DFT results

[DFT (r2SCAN)] HfSnZr (space group P-62m, #189): states at Fermi level with spin-orbit coupling = 0.47 per eV per atom
[DFT (r2SCAN)] Hf5TaRu6 (space group Immm): states at Fermi level with spin-orbit coupling = 0.34 per eV per atom, cohesive energy with spin-orbit coupling = 6.98 eV/atom
[r2SCAN+rVV10] Y4GeSbSe2 (space group P2/m): states at Fermi level with spin-orbit coupling = 0.23 per eV per atom
[DFT (r2SCAN)] La6Sn2CO (space group Fm-3m): states at Fermi level with spin-orbit coupling = 0.57 per eV per atom
[DFT (r2SCAN)] IrV7 (space group I4/mmm, #139): states at Fermi level with spin-orbit coupling = 0.90 per eV per atom, cohesive energy with spin-orbit coupling = 5.16 eV/atom
[DFT (r2SCAN)] AlPtU (space group P-62m, #189): states at Fermi level with spin-orbit coupling = 0.62 per eV per atom
[DFT (r2SCAN)] Au2Ga3Mg4 (space group P-1, #2): states at Fermi level with spin-orbit coupling = 0.27 per eV per atom
[r2SCAN+rVV10] Fr2PtSb (space group Amm2, #38): states at Fermi level with spin-orbit coupling = 0.37 per eV per atom
[DFT (r2SCAN)] Ba2IrSn4Zn3 (space group P-4m2, #115): states at Fermi level with spin-orbit coupling = 0.53 per eV per atom
[DFT (r2SCAN)] NbNi6Te2 (space group I4mm, #107): states at Fermi level with spin-orbit coupling = 0.54 per eV per atom
[DFT (r2SCAN)] Cu4SnGe (space group Cmcm): states at Fermi level with spin-orbit coupling = 0.33 per eV per atom
[DFT (r2SCAN)] F9Hg2K3Na (space group P-3m1, #164): states at Fermi level with spin-orbit coupling = 0.17 per eV per atom